Simulation summary

formula & system & functional & remark & ΔE$_{tot}$ w.r.t. the polar polymorph [meV per 5-atom cell] \\
\hline
monolayer Ga$_{2}$SeTe$_{2}$ in the α-In$_{2}$Se$_{3}$ structure with atomic sequence Te–Ga–Se–Ga–Te from bottom to top & octahedral-metal form with centred middle anion (AbCaB), at the polar phase's lattice & PBEsol & not checked against measurements; the gap closes away from the polar form, so it's sensitive to the k-mesh & 539.76 \\